First-principles data

| Crystal | Symmetry | Theory | Calculated E<sub>g</sub> [eV] |
|---|---|---|---|
| Li<sub>4</sub>I<sub>3</sub>Br | Pm-3m | PBE0@PBE | 5.9 |